Computed values

Compound & System & Functional & Remark & Initial-state In 1s binding-energy shift (relative to its element's mean in the defect-free film) [eV] \\
\hline
a-InGaZnO$_{4}$ & In atom (neighbours O at 2.12, 2.17, 2.17, 2.22, 2.26 and 2.27 Å; nearest metal Ga at 2.97 Å), undefected host, quenched structure no. 8 & r²SCAN & not checked against measurements; a learned potential made the glass & 0.30 \\